Simulation summary

hexagonal Zr₃IrGa₅ (space group P6̄2m), (101̄0)-oriented surface, 5.7 Å thick film by HSE06 → electronic density of states near the Fermi level (within about 0.2 eV) 0.442 states/eV per atom
monoclinic SnPtS₃Se (space group Cm), 2D sheet, 1L by HISS+SOC → computed minimum direct band gap 2.751 eV